Co5Ge4Na2O14 (P-1) / PBE+U / maximum spin magnetic moment on a single atom: 2.740 Bohr magnetons
alpha-Cl3Gd2N / PBE+U / maximum spin magnetic moment on a single atom: 6.860 Bohr magnetons